{"compound": "Mo2NbS8W", "space_group": "Pmm2, #25", "system": "neutral tungsten antisite on the molybdenum site (site 2 of 2), 24-atom cell, from the pure elements", "method": "PBE+D3(BJ)", "defect formation enthalpy ΔH_f [eV]": 0.16}